Computed values

We ran r²SCAN on L10 FePd and found that its bulk modulus is 179 GPa.
We ran r²SCAN on Sc4AlN3 (Cmcm) and found that its bulk modulus is 149 GPa.
We ran r²SCAN on LaNiGe (I4_1md) and found that its bulk modulus is 94 GPa.
We ran r²SCAN on Sc6Nb3C8 (P-31m) and found that its bulk modulus is 183 GPa.
When Ca10Ti9H4O26 (Pm) is calculated with r2SCAN+U, the bulk modulus is 140 GPa.
We ran r²SCAN on LaCdB5O10 (P2_1/c) and found that its bulk modulus is 149 GPa.
When Ga2SeS (R3m) is calculated with r²SCAN, the bulk modulus is 24 GPa.
When Ti9Ta11Ge8C16 (R-3m) is calculated with r²SCAN, the bulk modulus is 218 GPa.
We ran r²SCAN on Cu3Cd2In3Si4S16 (P-4) and found that its bulk modulus is 45 GPa.
When CsCa4Nb5WO20 (P-1) is calculated with r²SCAN, the bulk modulus is 52 GPa.
We ran r²SCAN on Ti2Mo4CoAl (R-3m) and found that its bulk modulus is 189 GPa.
When TiSi9C10 (P-4m2) is calculated with r2SCAN+rVV10, the bulk modulus is 222 GPa.
When ThPtSn (F-43m) is calculated with r²SCAN, the bulk modulus is 117 GPa.
When Tl2S (Fd-3m) is calculated with r2SCAN+rVV10, the bulk modulus is 18 GPa.
We ran r²SCAN on La6RhIr2 (C2/c) and found that its bulk modulus is 29 GPa.
When La2InH2 (I4/mmm) is calculated with r2SCAN+rVV10, the bulk modulus is 55 GPa.
We ran r²SCAN on Cd2CoTeO6 (P2_1/c) and found that its bulk modulus is 163 GPa.
We ran r²SCAN on NaTi2N3 (P-3m1) and found that its bulk modulus is 168 GPa.
We ran r²SCAN on YThSi2 (Cmcm) and found that its bulk modulus is 96 GPa.
When Pd6Pb2B (Fm-3m) is calculated with r²SCAN, the bulk modulus is 136 GPa.
When V8S7 (Pm) is calculated with r²SCAN, the bulk modulus is 89 GPa.
When VSbO5 (P21/c) is calculated with r2SCAN+rVV10, the bulk modulus is 146 GPa.
We ran r²SCAN on Al5Mo7N14 (C222_1) and found that its bulk modulus is 289 GPa.
When NbZnAlGe (I-4m2) is calculated with PBEsol, the bulk modulus is 138 GPa.
We ran r²SCAN on CuAlHf2N4 (P3m1) and found that its bulk modulus is 206 GPa.
We ran r²SCAN on Ni2Pt (P2/m) and found that its bulk modulus is 213 GPa.
We ran r2SCAN+rVV10 on Cd2Al3S6 (I-43m) and found that its bulk modulus is 32 GPa.
We ran r²SCAN on Ti4Si2Te (Cmce) and found that its bulk modulus is 125 GPa.
We ran r2SCAN+rVV10 on MgSc4In5Te10 (C2/m) and found that its bulk modulus is 40 GPa.
When Be2GeSiAs4 (I-4) is calculated with r²SCAN, the bulk modulus is 80 GPa.
We ran r²SCAN on MgP2 (P4_12_12) and found that its bulk modulus is 58 GPa.
We ran r²SCAN on V2Ru3Ir3 (P-6m2) and found that its bulk modulus is 325 GPa.